Simulation summary

SrMgAgSn₂ [I4̄m2], +1.5% strain applied along the [001] axis; DFT-r2SCAN; lowest optical phonon at the zone centre (negative if imaginary) 43.57 cm⁻¹
ordered BCl₀.₅Br₂.₅ [Pm], under 4 GPa pressure; r2SCAN+D3(BJ); lowest optical phonon at the zone centre (negative if imaginary) 54.58 cm⁻¹
In₂GaF₅ [I4mm], uniaxially strained by +2% along [110], zero transverse strain; rVV10; lowest optical phonon at the zone centre (negative if imaginary) 29.16 cm⁻¹
NaSbSe₂ [R3̄m], ε_biax = +0.75% in the (112̄0) plane; DFT-HSE06; lowest optical phonon at the zone centre (negative if imaginary) 17.18 cm⁻¹
WVS3Se [P3m1], +1% biaxial strain in the (0001) plane; r2SCAN+D3(BJ); lowest optical phonon at the zone centre (negative if imaginary) 30.37 cm⁻¹
SrBePH [P3m1], lattice parameters set to CaBePH values; DFT-HSE06; lowest optical phonon at the zone centre (negative if imaginary) 229.1 cm⁻¹
La2ZnCu3 [Pmm2]; DFT-PBEsol; lowest optical phonon at the zone centre (negative if imaginary) 67.92 cm⁻¹
ordered ZnSe₀.₇₅Te₀.₂₅ [Pmm2]; DFT-PBEsol; lowest optical phonon at the zone centre (negative if imaginary) 52.17 cm⁻¹; mean lattice thermal conductivity at 300 K 12.22 W/(m K); mean lattice thermal conductivity at 300 K with a single isotope of each element 12.68 W/(m K)
Ta₂WO₈ [Cm], under biaxial strain of +2.25% in the (001) plane, other dimensions fixed; DFT-HSE06 (remark: doubtful: the cell isn't fully relaxed); lowest optical phonon at the zone centre (negative if imaginary) -331.2 cm⁻¹
Al2PSb [Pmc21]; DFT-r2SCAN; lowest optical phonon at the zone centre (negative if imaginary) 58.67 cm⁻¹; mean lattice thermal conductivity at 300 K 32.11 W/(m K); mean lattice thermal conductivity at 300 K with a single isotope of each element 32.64 W/(m K)
Li₂GaBS₄ [I4̄]; DFT-PBEsol; lowest optical phonon at the zone centre (negative if imaginary) 124.2 cm⁻¹; mean electronic relative permittivity 5.313; long-wavelength refractive index (mean over directions) 2.305; birefringence (extraordinary less ordinary index) 0.059
LaCo2Ge2 [I4/mmm]; DFT-r2SCAN; lowest optical phonon at the zone centre (negative if imaginary) 128.5 cm⁻¹